Calculated properties

## Ca4Pd3 in R-3m
r2SCAN meta-GGA results
lightness (L*): 83
a* (CIELAB colour): -3
yellowness (b*): 13
metric chroma C*<sub>ab</sub>: 13

## Zr<sub>2</sub>Sc<sub>4</sub>S<sub>9</sub> in P-3c1
r2SCAN meta-GGA results
heat of formation: -2.02 eV/atom